* monoclinic V(BF4)F in C2/c, #15: r2SCAN+U calculated bandgap 3.33 eV
* orthorhombic CsHBrCl in Ima2, #46: r2SCAN+rVV10 calculated density 3.30 g/cm³, energy of cohesion 2.84 eV per atom
* monoclinic CoFe3O6 in C2, #5: r2SCAN+U net magnetic moment μ 0.60 μB per atom
* rhombohedral LiMo4S8 in R3m, #160: r²SCAN calculated density 4.52 g/cm³, E_hull (compound itself excluded from the hull) 60 meV/atom, energy of cohesion 4.64 eV per atom, Fermi-level density of states 0.41 per eV per atom
* tetragonal Cs2Li2ZrTe4 in P4_2/mcm, #132: GGA-PBE calculated density 4.12 g/cm³, energy of cohesion 3.35 eV per atom
* cubic CoRh2O4 in Fd-3m, #227: r²SCAN calculated density 7.11 g/cm³, E_hull (compound itself excluded from the hull) 14 meV/atom, energy of cohesion 4.86 eV per atom
* Sr2SiO4 in P21/m, no spin: r²SCAN calculated density 4.28 g/cm³, energy of cohesion 6.03 eV per atom [measured: Sr2SiO4 (orthorhombic, Pnma): density 4.5 g/cm³ (298 K)]
* orthorhombic RaBaCo2O6 in Pmc2_1, #26: r²SCAN net magnetic moment μ 0.00 μB per atom
* tetragonal Sr2EuPbO in P4/mmm, #123: r2SCAN+rVV10 maximum atomic magnetic moment μ_max 6.75 μ_B, μ_0M 0.00 T, unsigned degree of spin polarisation at E_F 0.0 %, energy of the lowest non-ferromagnetic order relative to the ferromagnetic state -10 meV per magnetic atom
* ThSbN in I41/amd: r²SCAN cell volume per atom 23.2 Å^3/atom
* neltnerite (CaMn6SiO12): r2SCAN+U (remark: the magnetic order is undecided) maximum atomic magnetic moment μ_max 3.43 μ_B, μ_0M 1.31 T
* triclinic AgFeV2O7 in P-1, #2: r2SCAN+U maximum atomic magnetic moment μ_max 3.98 μ_B, μ_0M 0.00 T, energy of the lowest non-ferromagnetic order relative to the ferromagnetic state -4 meV per magnetic atom
* cubic MgCu4In in F-43m, #216: r²SCAN calculated density 7.66 g/cm³, energy of cohesion 3.40 eV per atom, Fermi-level density of states 0.427 per eV per atom
* brownmillerite-type Ca2MnAlO5: r2SCAN+U ΔE_f -3.02 eV per atom
* monoclinic Li4Ta2S7 in C2/m, #12: r²SCAN calculated density 4.07 g/cm³, energy of cohesion 4.54 eV per atom, Fermi-level density of states 0.15 per eV per atom
* cubic TaIrSi in F-43m, #216, compare: structure: LDA against the same structure relative energy ΔE_LDA with respect to the trial's reported lower-energy structure 125 meV/atom